Calculated properties

- WMoTe₃S, isolated sheet: LAK (remark: doubtful: it includes the strain energy of another functional's geometry) mixing energy relative to isostructural WMoTe₄ and WMoS₄ sheets 32.09 meV per atom
- WMoTe₂S₂, isolated sheet: rSCAN (remark: doubtful: it includes the strain energy of another functional's geometry) mixing energy relative to isostructural WMoTe₄ and WMoS₄ sheets -73.81 meV per atom